DFT results

vdW-DF-cx gives the (100) surface of SrIr2As2 (I4/mmm) (8.1 Å film) a density of states within about 0.2 eV of the Fermi level of 0.326 states/eV per atom.
r²SCAN gives tetragonal MgTaPt2(110) (P4/mmm, #123) (10.1 Å thick film) (remark: doubtful) a density of states within about 0.2 eV of the Fermi level of 0.551 states/eV per atom.
GGA-PBEsol gives the (100) surface of MoPt3 (I4/mmm) (3.9 Å film) a density of states within about 0.2 eV of the Fermi level of 1.218 states/eV per atom.
GGA-PBEsol gives the (10-11) surface of alpha-Ti (P63/mmc) (19.8 Å film) a density of states within about 0.2 eV of the Fermi level of 1.379 states/eV per atom.
r²SCAN+rVV10 predicts that tetragonal Pd4NiIn5(110) (P4/mmm, #123) (6.8 Å thick film) has a density of states within about 0.2 eV of the Fermi level of 0.501 states/eV per atom.
HSE gives monoclinic Ca2Mn2P2N (C2/m, #12) a density of states within about 0.2 eV of the Fermi level of 0.383 states/eV per atom.
r²SCAN+D3(BJ)-ATM gives orthorhombic MgRhSi2 (Cmcm, #63) a density of states within about 0.2 eV of the Fermi level of 0.270 states/eV per atom.
HSE predicts that hexagonal Nb4B2SnS(11-20) (P-6m2, #187) (6.6 Å thick film) has a density of states within about 0.2 eV of the Fermi level of 0.426 states/eV per atom.
r²SCAN gives a thin film exposing the (110) face of Fe2PtAu (approximately 8 Å thick, with Cu on the outermost Au sites) a density of states within about 0.2 eV of the Fermi level of 0.640 states/eV per atom, a spin polarisation near the Fermi level of -60.90 % and a largest spin moment on one atom of 3.259 μB.
LDA predicts that MgScNi (P4/mmm) has a density of states within about 0.2 eV of the Fermi level of 0.711 states/eV per atom.
HSE predicts that hexagonal Pd6SnSb2(10-10) (P-62m, #189) (12.9 Å thick film) has a density of states within about 0.2 eV of the Fermi level of 0.300 states/eV per atom.
vdW-DF gives the (001) surface of IrPt2B2 (C2/m) (10.8 Å film) a density of states within about 0.2 eV of the Fermi level of 0.363 states/eV per atom.
GGA-PBEsol gives rhombohedral InBiO2(11-20) (R-3m, #166) (8.4 Å thick film) a density of states within about 0.2 eV of the Fermi level of 0.300 states/eV per atom.
optB86b-vdW gives orthorhombic V2WSi6(001) (C222, #21) (19.1 Å thick film) a density of states within about 0.2 eV of the Fermi level of 0.659 states/eV per atom.
r²SCAN+SOC predicts that Ba2SrMg (P4mm) has a density of states within about 0.2 eV of the Fermi level of 1.287 states/eV per atom and a mean Fermi velocity of 2.662 10⁵ m/s.
GGA-PBEsol predicts that monoclinic HfTa2Nb2C5(100) (C2/m, #12) (10.6 Å thick film) has a density of states within about 0.2 eV of the Fermi level of 0.385 states/eV per atom.